Calculated properties

Q: What does GGA-PBEsol give for Nb4Mo5 in No. 164?
A: The DOS within ~0.4 eV of E_F is 0.557 states/eV per atom.

Q: What does LDA give for a two-dimensional structure of Mg2Ga2S5 in No. 164 (layer count 1)?
A: The energy of cleavage is 0.14 J m⁻².

Q: What does r²SCAN give for SrMg2Sn2 in No. 129?
A: The unit-cell edge length a is 4.790 Å, the c is 12.17 Å, the crystal density is 4.445 g/cm^3, the ⟨d_NN⟩ is 2.996 Å and the minimum atomic pair distance r_min is 2.751 Å.

Task: estimate the rSCAN result for ordered Ge0.5Si3.5C in No. 8.
Answer: DOS within ~0.4 eV of E_F 0.073 states/eV per atom

Task: estimate the SCAN+rVV10 result for a slab model of the (110) surface of IrCoCuAl (thickness ≈ 8 Å, Ru substituted for the outermost Al).
Answer: DOS within ~0.2 eV of E_F 0.717 states/eV per atom, spin polarization around the Fermi energy -0.08 % and largest single-site spin moment (m_max) 1.859 μB

Task: estimate the SOGGA result for a neutral La vacancy (14-fold site) in La5SnGe2 in Fmmm (32-atom cell, from the pure elements) (remark: doubtful: it includes the strain energy of another functional's geometry).
Answer: defect formation enthalpy ΔH_f 1.63 eV

Q: What does r²SCAN give for InAl2B2As5 in No. 160?
A: The unit-cell edge length a is 3.819 Å, the c is 48.08 Å, the crystal density is 4.635 g/cm^3, the ⟨d_NN⟩ is 2.262 Å and the minimum atomic pair distance r_min is 2.074 Å.

Task: estimate the HSE result for MgNi2Ga in P4/mmm.
Answer: computed energy band gap 0.00 eV

Q: What does SevenNet-l3i5 (machine-learned potential) give for a neutral Ba vacancy in BaY2O4 in Fd-3m (28-atom cell, from the pure elements)?
A: The defect formation enthalpy ΔH_f is 8.10 eV.

Task: estimate the PET-OMAD-S (machine-learned potential) result for ZrIn2Ga in No. 139.
Answer: mean atomic volume 20.1 Å3/atom

Q: What does TM give for a Pt_Ir center in Mg6IrZn in No. 139 (x_Pt = 11.1%)?
A: The DOS within ~0.4 eV of E_F is 0.317 states/eV per atom.

Task: estimate the r2SCAN-L result for a Re_W center in delta-WN in No. 187 (1-in-18 replacement) (remark: doubtful: it includes the strain energy of another functional's geometry).
Answer: substitutional energy 0.58 eV

Task: estimate the GGA-PBEsol result for a Ca_In⁰ center in CaCu4In in No. 216 (24-atom host supercell, chemical potentials taken from the elemental phases).
Answer: defect formation enthalpy ΔH_f 0.75 eV

Task: estimate the r²SCAN result for the (100) ZnInNO surface in No. 29 (t_film = 8.8 Å).
Answer: electron affinity (EA) 4.75 eV

Q: What does mBEEF give for the (010) Sr2GeNAs surface in No. 11 (t_film = 5.9 Å)?
A: The electron affinity (EA) is 2.59 eV.

Q: What does HSE give for weberite Ca2Sb2O7?
A: The computed maximum gap around the Fermi energy is 3.788 eV and the computed E_gap (HOMO-LUMO) is 3.788 eV.
In experiments on it, the band gap is 3.9 eV (weberite).

Task: estimate the GGA-PBEsol result for Nb4BC7 in No. 187.
Answer: mean atomic volume 8.9 Å3/atom

Q: What does LDA give for the (11-20) surface of Sc2AuGa3 in P3m1 (10.8 Å film)?
A: The E_vac − E_F is 4.48 eV.

Task: estimate the N12 result for V4Cu3Ni in No. 42 (remark: doubtful: it includes the strain energy of another functional's geometry).
Answer: E_form 0.11 eV atom⁻¹

Task: estimate the v2-sregTM result for Zr substituting for Ti in TiMo3Si2C6 in P3m1 (1 in 4).
Answer: DOS within ~0.4 eV of E_F 0.408 states/eV per atom

Task: estimate the r2SCAN+D3(BJ) result for a two-dimensional structure of PtTa2Se6 in No. 12 (layer count 1).
Answer: E_form -0.68 eV atom⁻¹

Q: What does HSE give for the (010) Nb3As2P surface in No. 44 (t_film = 15.2 Å)?
A: The DOS within ~0.2 eV of E_F is 0.302 states/eV per atom.

Task: estimate the r²SCAN result for TiGeO4 in I41md.
Answer: unit-cell edge length a 6.350 Å and c 5.874 Å

Task: estimate the GGA-PBEsol result for MgZn2SSe2 in No. 119.
Answer: softest optical mode frequency at q = 0 (negative if unstable) 61.87 cm-1

Q: What does GGA-PBEsol give for a C_i⁰ center in Ti2AlSn in No. 123 (32-atom host supercell, chemical potentials taken from the elemental phases)?
A: The defect formation enthalpy ΔH_f is -0.64 eV.

Q: What does PBEsol+U give for P substituting for O (2-fold site) in wolframite-type InVO4 in P2/c (3.12% P)?
A: The total spin moment m_s of the cell is 1 μB and the largest single-site spin moment (m_max) is 0.951 μB.

Q: What does GGA-PBEsol give for ordered Hf0.5Ti0.5Ni in No. 166?
A: The DOS within ~0.2 eV of E_F is 0.777 states/eV per atom, the average electron speed at the Fermi level is 2.194 10⁵ m/s, the G_VRH is 53.41 GPa, the modulus of elasticity (Hill average) is 143.1 GPa, the C11 is 254.8 GPa and the C12 is 123.5 GPa.

Task: estimate the r2SCAN+D3(BJ)-ATM result for a Tl_Ga center in BaSr2Ga2Al3 in No. 194 (1-in-8 replacement).
Answer: DOS within ~0.4 eV of E_F 0.376 states/eV per atom

Q: What does PET-OMat-S (machine-learned potential) give for the (100) NiIn2 surface in No. 70 (t_film = 7.9 Å)?
A: The surface energy per unit area is 0.68 J m⁻².

Q: What does r2SCAN+D4 give for the (11-20) surface of MgCd3SeTe3 in P3m1 (11.3 Å film)?
A: The electron affinity (EA) is 3.81 eV.

Q: What does GGA-PBEsol give for a Cd_Fe center in MgFeC2O6 in No. 148 (1-in-4 replacement)?
A: The DOS within ~0.4 eV of E_F is 0.273 states/eV per atom, the spin polarization around the Fermi energy is -100 %, the total spin moment m_s of the cell is 12 μB and the largest single-site spin moment (m_max) is 3.499 μB.

Q: What does BEEF-vdW give for an Al_Ga⁰ center (5-fold site) in Ba2AuGa3Al4 in No. 115 (supercell size: 30 atoms)?
A: The DOS within ~0.4 eV of E_F is 0.373 states/eV per atom.